{"formula": "Ta2BAs2", "sg": "P-3m1", "xc": "r2SCAN+rVV10", "magnetic moment per atom [Bohr magnetons per atom]": 0.00}
{"formula": "Li2RbF3", "sg": "Cmcm, orthorhombic", "xc": "r²SCAN", "magnetic moment per atom [Bohr magnetons per atom]": 0.00}
{"formula": "MoTiLaSrO6", "sg": "Pc, monoclinic", "xc": "HSE", "magnetic moment per atom [Bohr magnetons per atom]": 0.00}
{"formula": "Pt2HgI6", "sg": "C2/m, monoclinic", "xc": "r2SCAN+rVV10", "magnetic moment per atom [Bohr magnetons per atom]": 0.00}
{"formula": "H2POI3", "sg": "Cm, monoclinic", "xc": "optB86b-vdW", "magnetic moment per atom [Bohr magnetons per atom]": 0.00}
{"formula": "Mo2SbS2", "sg": "P2_1/m, monoclinic", "xc": "GGA-PBE", "magnetic moment per atom [Bohr magnetons per atom]": 0.00}
{"formula": "RhCsO2", "sg": "C2/m, monoclinic", "xc": "r²SCAN", "magnetic moment per atom [Bohr magnetons per atom]": 0.25}
{"formula": "InCoY6Si", "sg": "Immm, orthorhombic", "xc": "r²SCAN", "magnetic moment per atom [Bohr magnetons per atom]": 0.00}
{"formula": "CsMo3O9", "sg": "C2/m", "xc": "r2SCAN+U", "magnetic moment per atom [Bohr magnetons per atom]": 0.00}
{"formula": "VNbCrO6", "sg": "Cmmm, orthorhombic", "xc": "r2SCAN+U", "magnetic moment per atom [Bohr magnetons per atom]": 0.44}
{"formula": "YFe3Co2", "sg": "P6/mmm", "xc": "r²SCAN", "magnetic moment per atom [Bohr magnetons per atom]": 1.80}
{"formula": "LaPa2Zn9", "sg": "R-3m", "xc": "r²SCAN", "remark": "the magnetic order is undecided", "magnetic moment per atom [Bohr magnetons per atom]": 0.12}
{"formula": "Zn3CdLa", "sg": "Cmcm, orthorhombic", "xc": "r²SCAN", "magnetic moment per atom [Bohr magnetons per atom]": 0.00}
{"formula": "V2OSe2", "sg": "I4/mmm, tetragonal", "xc": "r2SCAN+rVV10", "magnetic moment per atom [Bohr magnetons per atom]": 0.00}
{"formula": "RaCu2SnTe4", "sg": "I222", "xc": "r2SCAN+rVV10", "magnetic moment per atom [Bohr magnetons per atom]": 0.00}
{"formula": "Ta2HfMgO6", "sg": "P1, triclinic", "xc": "GGA-PBE", "magnetic moment per atom [Bohr magnetons per atom]": 0.00}